Calculated properties

trigonal MgZn5O6 in P31m, carriers: electrons / PBEsol, with HSE06's band energies / size of the Seebeck coefficient with 10¹⁸ electrons per cm³, by that model: 290 μV/K / electrons' density-of-states mass on HSE06's bands: 0.28 mₑ